DFT results

1. Mg2SiGeP2As2 [C2], ordered C2 structure with 50% unlike-atom pairs: PET-OMat-S+D3(BJ) (machine-learned potential) energy relative to the C2 ordering with 67% unlike pairs 1.731 meV per atom
2. RbLiH2Br2Cl2 [P1]: HSE06 hybrid DFT energy relative to the C2 ordering with 67% unlike pairs 3.762 meV per atom